## Au8Mg3 (C2/m)
TM results
density of states within about 0.4 eV of the Fermi energy: 0.270 states/eV per atom

## InB5P3As3 (Cm), +4.5% shear strain between [100] and [010]
DFT (PBEsol) results
density of states within about 0.4 eV of the Fermi energy: 0.122 states/eV per atom
E_strained − E_unstrained: 7.399 meV per atom
shear stress σ_s: 3.627 GPa

## Ta2IrNi8 (C2/m)
r2SCAN+rVV10 results
density of states within about 0.4 eV of the Fermi energy: 0.975 states/eV per atom

## Fe4Sb5O13 (P-1), on the lattice of Fe4As5O13
mBEEF results
density of states within about 0.4 eV of the Fermi energy: 0.187 states/eV per atom
spin polarization near E_F: -99.86 %
largest atomic spin magnetic moment: 4.096 μ_B

## paramelaconite (Cu4O3), -0.8% biaxial strain in the (110) plane
DFT (r2SCAN) results
remark: doubtful: the average over energy may be far from the value at the Fermi level itself, and can even change the other way
density of states within about 0.4 eV of the Fermi energy: 0.172 states/eV per atom
spin polarization near E_F: -6.91 %

## GePbC2 (P3m1)
DFT (PBEsol) results
density of states within about 0.4 eV of the Fermi energy: 0.127 states/eV per atom

## Ti12HfIn3 (Imm2), at 1.5 GPa
DFT (PBEsol) results
density of states within about 0.4 eV of the Fermi energy: 1.202 states/eV per atom

## CoPt3Fe12 (P4/mmm)
DFT (r2SCAN) results
density of states within about 0.4 eV of the Fermi energy: 0.522 states/eV per atom
spin polarization near E_F: -56.49 %
largest atomic spin magnetic moment: 3.016 μ_B

## Ba6NiAu (P-31c), +2.25% shear strain between [1-100] and [0001]
DFT (PBEsol) results
density of states within about 0.4 eV of the Fermi energy: 0.921 states/eV per atom
E_strained − E_unstrained: 0.601 meV per atom
shear stress σ_s: 0.183 GPa

## TaWSSe3 (P-3m1), at 8 GPa
SCAN+rVV10 results
density of states within about 0.4 eV of the Fermi energy: 0.329 states/eV per atom

## C20H20F6O4PS12 (P-1), -1.5% uniaxial strain along [010]
HSE06+D3(BJ) results
density of states within about 0.4 eV of the Fermi energy: 0.059 states/eV per atom

## Au4Ga4Se7Te (P3m1), on the lattice of In4Ga4Se7Te
r2SCAN+D3(BJ) results
density of states within about 0.4 eV of the Fermi energy: 0.544 states/eV per atom

## NbPt4Se10 (C2/m)
rev-vdW-DF2 results
density of states within about 0.4 eV of the Fermi energy: 0.426 states/eV per atom

## As8Te3 (R-3m), at 2 GPa
rev-vdW-DF2 results
remark: doubtful: the k-mesh, or the interpolation on it, may be too coarse
density of states within about 0.4 eV of the Fermi energy: 0.225 states/eV per atom

## Lu2CoGa8 (P4/mmm)
DFT (r2SCAN) results
density of states within about 0.4 eV of the Fermi energy: 0.317 states/eV per atom

## La4FeCuCo2Ge8 (Cm), at 2.5 GPa
hybrid DFT (HSE06) results
density of states within about 0.4 eV of the Fermi energy: 0.300 states/eV per atom

## Zr2TiCo2Si3 (Cmc2_1)
BEEF-vdW results
density of states within about 0.4 eV of the Fermi energy: 0.798 states/eV per atom

## Sc3Ti5N8 (R-3m), +2% uniaxial strain along [1-100]
AM05 results
density of states within about 0.4 eV of the Fermi energy: 0.358 states/eV per atom

## NiPdIn2 (Pmm2), +1% biaxial strain in the (001) plane, other dimensions held
hybrid DFT (HSE06) results
density of states within about 0.4 eV of the Fermi energy: 0.294 states/eV per atom
E_strained − E_unstrained: 2.819 meV per atom
mean in-plane stress (negative in compression): 2.681 GPa

## AgCrF5 (Immm), spins ferromagnetic
DFT (LDA) results
remark: doubtful: the average over energy may be far from the value at the Fermi level itself, and can even change the other way
density of states within about 0.4 eV of the Fermi energy: 0.560 states/eV per atom

## Sc2TiN3 (Cmmm)
DFT (r2SCAN) results
density of states within about 0.4 eV of the Fermi energy: 0.216 states/eV per atom
isotropic shear modulus μ (Hill approximation): 184.5 GPa
polycrystalline Young's modulus (Hill): 439.4 GPa
ν (Hill average): 0.191
isotropic aggregate V_P: 10.17 km/s
shear sound speed (polycrystalline): 6.285 km/s

## Sc8FeCu2 (C2/m)
DFT (PBEsol) results
density of states within about 0.4 eV of the Fermi energy: 0.854 states/eV per atom

## Hf8Co3Cu (C222)
DFT (PBEsol) results
density of states within about 0.4 eV of the Fermi energy: 1.147 states/eV per atom

## UWB4 (Cmmm)
hybrid DFT (HSE06) results
density of states within about 0.4 eV of the Fermi energy: 0.241 states/eV per atom
spin polarization near E_F: -8.36 %

## Co5Al6 (Immm)
DFT (LDA) results
density of states within about 0.4 eV of the Fermi energy: 0.474 states/eV per atom

## Sc3Fe2Co6Ni (R-3m)
DFT (PBEsol) results
density of states within about 0.4 eV of the Fermi energy: 1.270 states/eV per atom
spin polarization near E_F: -36.45 %
largest atomic spin magnetic moment: 2.151 μ_B

## NbWCo9Cu (R3m)
MS0 results
density of states within about 0.4 eV of the Fermi energy: 0.583 states/eV per atom
spin polarization near E_F: -40.43 %
largest atomic spin magnetic moment: 1.639 μ_B

## PtNi3Si4 (Cmc21)
DFT (PBEsol) results
density of states within about 0.4 eV of the Fermi energy: 0.285 states/eV per atom

## PdAg2Cu3Sn6 (P3m1), +2% uniaxial strain along [0001], other dimensions held
vdW-DF-cx results
density of states within about 0.4 eV of the Fermi energy: 0.372 states/eV per atom

## NbMn8Ru3 (P3m1)
HSEsol results
density of states within about 0.4 eV of the Fermi energy: 0.735 states/eV per atom

## PdIn (Pnma)
DFT (PBEsol) results
density of states within about 0.4 eV of the Fermi energy: 0.374 states/eV per atom

## MoMnPt4Al2 (P4mm)
DFT (PBEsol) results
remark: doubtful: the average over energy may be far from the value at the Fermi level itself, and can even change the other way
density of states within about 0.4 eV of the Fermi energy: 0.793 states/eV per atom